triclinic Y₁₆Sc₃Al₅O₃₆ [P1] by DFT-LDA → average volume per atom 13.3 Å3/atom
orthorhombic TlCdZrF₇ [Cmcm], neutral thallium antisite on the zirconium site (Tl_Zr), 40-atom supercell by DD-RSH-CAM → calculated max. energy gap near EF 4.518 eV, calculated E_LUMO − E_HOMO 1.714 eV, total spin moment ms of the cell 1 μB, largest on-site spin moment 0.271 μB
trigonal YNiSn [P31m] by HSE → DOS within ~0.4 eV of EF 0.302 states/eV per atom
orthorhombic ordered PbS₀.₄Se₀.₆ [Immm], (010) surface plane, film thickness 12.1 Å by HSE → calculated lowest direct bandgap 1.697 eV
Hg2Sb2O7 [Fd-3m], neutral O vacancy (4-fold site), 44-atom cell, from the pure elements by SevenNet-l3i5+D3(BJ) (machine-learned potential) → formation enthalpy 2.22 eV
monoclinic ordered In₀.₅Ga₀.₅P₀.₂₅As₀.₇₅ [C2], substitutional tellurium on the arsenic site (Te_As) (site 1 of 2), 1 out of 12 by HSE (remark: doubtful) → substitution energy 0.98 eV
monoclinic FeTeO₃F [P2₁/c], (001) surface plane, film thickness 6.2 Å by HSE (remark: not the ground state) → mean distance to the closest neighbouring atom 1.872 Å, vertical distance between the film's topmost and bottommost nuclei 4.325 Å, minimum distance between any two atoms 1.835 Å
MgZn5Te6 [P3m1], Al substituting for Zn (site 2 of 5), 1 in 15 by DFT-LDA (remark: doubtful) → total spin moment ms of the cell 0.000 μB, largest on-site spin moment 0.000 μB
rhombohedral MoBiF₆ [R-3], (10-10) surface plane, film thickness 4.9 Å by PET-OMat-S (machine-learned potential) → surface formation energy 0.28 J/m^2
trigonal Sn₂PtSe₆ [P-31m], ultrathin sheet, layer number N = 1 by optB88-vdW → cleavage energy Ecl 0.35 J/m^2
YAu8Al2 [C2/m], (110) surface, 12.1 Å film by HSE → DOS within ~0.2 eV of EF 0.285 states/eV per atom
trigonal ZrMoS₂Te₂ [P3m1], neutral vacancy on the zirconium sublattice (V_Zr), supercell size: 24 atoms, reference: pure elements by DFT-LDA (remark: doubtful: it includes the strain energy of another functional's geometry) → formation enthalpy 4.11 eV
Zr6Ga2Al, (10-10) film, about 13 Å thick (on the ordered crystal's own axes), with Si for the outermost Ga by r²SCAN → DOS within ~0.2 eV of EF 1.179 states/eV per atom
Li2MgBr4 [Cmmm], Bi substituting for Mg, 1 in 8 by MGGAC (remark: doubtful: differences from other cells or methods may come from unequal k-meshes, smearings or other settings) → largest on-site spin moment 0.469 μB
A15 Ta₃Au, substitutional beryllium on the gold site (Be_Au), 1 out of 8 by rMS-RPBEl → DOS within ~0.4 eV of EF 0.991 states/eV per atom
Cu5Al [P-62m], (10-10) surface, 15.3 Å film by rVV10 → DOS within ~0.2 eV of EF 0.346 states/eV per atom